According to HSE, Mo₃N₂ in R3̄m, No. 166 has a calculated band-gap energy of 0.00 eV.

According to HSE, AlBa₂O₆Ru in Fm3̄m, No. 225 (+3% [110]/[001] shear strain) (remark: not the ground state) has a largest on-site spin moment of 1.770 μB, a strain energy of 4.677 meV/atom and a shearing stress (τ) of 4.106 GPa.

At the GGA-PBEsol level, Ca₃O₄Zn in Pm, No. 6 shows a Debye temperature derived from elastic moduli of 405.5 K.

According to BEEF-vdW, LuYRu2Si2 in P4mm has a mean atomic volume of 18.9 Å^3/atom.

According to r²SCAN, BaBi₂GaLi in I4̄m2, No. 119 (fixed LiBaAlBi₂ cell) has an electronic DOS in a window of about ±0.2 eV centered on the Fermi energy of 0.029 states/eV per atom.

According to r²SCAN, delafossite O₂PdRh (ε_[112̄0] = -2%, uniaxial) has an electronic DOS in a window of about ±0.2 eV centered on the Fermi energy of 0.143 states/eV per atom, a strain energy of 2.162 meV/atom and a uniaxial normal stress (compression negative) of -3.069 GPa.

At the HSE level, NaSTeY in R3m, No. 160 shows a calculated direct gap E_g,dir of 2.888 eV.

According to GGA-PBEsol, C₃GaNSn₃ in Pm, No. 6 has a calculated direct gap E_g,dir of 0.511 eV.